Within r2SCAN ΔSCF on r2SCAN+rVV10 geometries, an O atom (bonded to H and O; accepting an H bond from O, donating an H bond to O) of intact adsorbed H2O2 on hydroxylated monoclinic HfO2(001), with 7.6 bridging OH per nm² (coverage 0.95 per nm²) (remark: its lab check passed, but had no case like this) is found to have an initial-state part of the O 1s shift (relative to the substrate's own line) of 2.31 eV.